First-principles data

[r²SCAN] stannite-type Cu₂CdGeTe₄: lattice parameter along the a axis = 6.183 angstrom, cell length c = 12.00 angstrom [measured: a = 6.114 Å (tetragonal, XRD)]
[PET-OMat-S (machine-learned potential)] CaMgTi₂O₆ [R3], silver incorporated on the magnesium sublattice, 1 of 4 replaced: substitution energy E_sub = 5.77 eV
[SOGGA] RuBi2O6 [C2/m], Te substituting for Bi (8-fold site), 1 in 8: D(E) averaged from about 0.4 eV below to about 0.4 eV above EF = 0.362 states/eV per atom
[PBEsol] BaUSi₂O₈ [Cmcm], antimony incorporated on the silicon sublattice, 1 of 4 replaced: net spin magnetization integrated over the cell = 1 μ_B, highest spin moment of any atom = 0.181 μ_B
[MACE-MPA-0 (machine-learned potential)] ScPtNiGa [P6₃mc], (101̄0)-oriented surface, 3.6 Å slab: surface energy σ = 1.76 J m⁻²
[r²SCAN] TbTlSe₂ [R3̄m]: atomic volume = 29.3 Å³ per atom
[PBEsol] rhombohedral perovskite lanthanum gallium oxide, neodymium incorporated on the lanthanum sublattice, with 12.5% neodymium: net spin magnetization integrated over the cell = 3 μ_B, highest spin moment of any atom = 2.900 μ_B
[r²SCAN+D3(BJ)] BiNO4 [Aem2], sheet, 2 layers: energy of cleavage = 0.27 J m⁻²
[PBEsol] TiRh₂Al [I4/mmm]: D(E) averaged from about 0.2 eV below to about 0.2 eV above EF = 0.349 states/eV per atom, average band velocity magnitude at EF = 5.149 10⁵ m/s, G_Hill = 98.13 GPa, E_Hill = 255.7 GPa, stiffness matrix element C11 = 315.9 GPa, stiffness matrix element C12 = 160.2 GPa
[r²SCAN-L] Mg₁₄GaSn [P4/mmm], neutral gallium-on-magnesium antisite (site 4 of 5), 32-atom supercell, referenced to the pure elements: formation enthalpy = -0.12 eV
[LDA] PdNi₂Ge₂Si [P4mm]: D(E) averaged from about 0.4 eV below to about 0.4 eV above EF = 0.445 states/eV per atom
[BEEF-vdW] In₄GaP₄Sb [Imm2] (remark: doubtful: the gap is so narrow that the bands may be crossed or inverted): theoretical direct band gap = 0.070 eV